Simulation summary

## Si(111) capped by a monolayer of H, one on each topmost Si, etch step (*Si)3SiH + H(g) → (*Si)2SiH2 + *Si• (H• breaking the Si-Si back bond), A = 1.15 nm² per surface cell
r2SCAN+rVV10 results
zero-point contribution to the reaction energy, referenced to the separated reactants and taken to the product: 0.19 eV